Calculated properties

compound; symmetry; method; bulk modulus [GPa]
BaIr2In3; Cmcm; r²SCAN+rVV10; 86
V2ScO6; #8; r²SCAN+U; 47